{"formula": "W2ZnMgO8", "sg": "No. 3", "case": "uniaxial [001] strain of +1.2%", "xc": "GGA-PBEsol", "E_strained − E_unstrained [meV atom⁻¹]": 0.947, "σ_uniaxial (tensile > 0) [GPa]": 2.512}
{"formula": "Ga2AlIn3Se6", "case": "isolated sheet", "xc": "rVV10", "computed minimum vertical band gap [eV]": 1.426}
{"formula": "Hf2PbSrO6", "sg": "No. 38", "xc": "GGA-PBEsol", "harmonic average of the effective mass of holes over crystal directions [m0]": 0.645}
{"formula": "Pt4TiZr3Si4", "sg": "No. 6", "case": "under biaxial strain of +1% in the (001) plane", "xc": "r²SCAN", "E_strained − E_unstrained [meV atom⁻¹]": 3.337, "average in-plane stress (tensile positive) [GPa]": 3.358}